Computed values

Formula  Space group  System  Functional  Remark  Result
Zr2Zn2Ag2InAl  P-4m2  -  DFT-PBEsol  -  elastic stiffness constant C33 133.4 GPa; elastic stiffness constant C44 37.79 GPa; Poisson's ratio ν_H in the Hill approximation 0.387; longitudinal acoustic velocity (polycrystalline average) 4.364 km/s; aggregate shear-wave velocity V_S 1.871 km/s; Debye characteristic temperature from elastic data 242.0 K
Mg2Pb2SnS5  R3m  at 1 GPa  r²SCANh  -  mean atomic volume 22.2 A^3/atom
Ti2HfIn  #65  -  PBEsol+DMFT  -  calculated VBM–CBM gap 0.00 eV
InGa5As6  #156  -  B3LYP  -  calculated minimum direct band gap 1.091 eV
WSi2C3  P3m1  -  DFT (r2SCAN)  -  bulk resistivity × MFP, c direction 53.13 10⁻¹⁶ Ω m²
Pb2BiInS5  Cmc21  -  GAM  doubtful: it relaxed to a cell whose proportions differ from the given one's by over 8%  mean atomic volume 29.2 A^3/atom
Ti4AuAsO2  #187  -  hybrid DFT (HSE06)  -  mean density of states in a window of roughly ±0.2 eV centred on E_F 0.319 states/eV per atom
CaAuO2  C2/m  -  hybrid DFT (HSE06)  -  calculated VBM–CBM gap 2.29 eV
Pt7Sb  Fm-3m  -  DFT (r2SCAN)  -  calculated VBM–CBM gap 0.00 eV
Ni3Ga  Pm-3m  -  AM05  -  frequency of the lowest Γ-point optical mode (negative values denote imaginary frequencies) 185.0 cm⁻¹
Ca2Ga4Se3S5  Pm  -  DFT-PBEsol  -  Hill shear modulus 24.40 GPa; aggregate Young's modulus Y (VRH) 61.13 GPa; maximum zone-centre phonon frequency ω_max of the modelled cell 382.1 cm⁻¹; mixing energy relative to CaGa2S4 and CaGa2Se4 in the Cccm structure 5.772 meV per atom; Poisson's ratio ν_H in the Hill approximation 0.253; longitudinal acoustic velocity (polycrystalline average) 4.303 km/s
Y3GeS2  #164  -  hybrid DFT (HSE06)  -  mean atomic volume 22.7 A^3/atom